Computed values

According to HSE06+D3(BJ), a sheet of PtNa₂I₆ (R-3) (2 layers) has a calculated lowest direct band-gap energy E_dir of 2.140 eV.
According to HSEsol, As substituting for Ge (As_{Ge}) (4-fold site) in InIr₄Ca₂Ge₃ (P-4m2) (16.7% As) has an electronic DOS in a window of about ±0.4 eV centered on the Fermi energy of 0.340 states/eV per atom.
At the HSE level, a (110) slab of BNbO₄ (F-43m) (8.1 Å film) shows a calculated VBM–CBM gap of 1.76 eV.
According to GGA-PBEsol, NiY₆Ge₂ (P-62m) has an incompressibility of 67 GPa.
According to r²SCAN, Ru substituting for Bi (Ru_{Bi}) in Bi₂O₂Te (I4/mmm) (1 in 10) has an electronic DOS in a window of about ±0.4 eV centered on the Fermi energy of 0.140 states/eV per atom, a spin polarization around the Fermi energy of 50.95 %, a total magnetic moment per cell of 1 μ_B and a highest spin moment of any atom of 1.009 μ_B.
At the r²SCAN+SOC level, P substituting for S (site 3 of 3) in Ta2WS5Se (Cm) (1 in 20) shows an electronic DOS in a window of about ±0.4 eV centered on the Fermi energy of 0.493 states/eV per atom.
According to r²SCAN, a neutral vacant Ge site (Va_{Ge}) in Ti₅Ge₂Sb (I4/mcm) (32-atom cell, from the pure elements) has an energy of formation of 3.34 eV.
At the SevenNet-0 (machine-learned potential) level, PdNiSr₂Se₄ (C2/m) shows an enthalpy of mixing ΔH_mix from the Cmcm end members SrPdSe₂ and SrNiSe₂ of -1.572 meV atom⁻¹.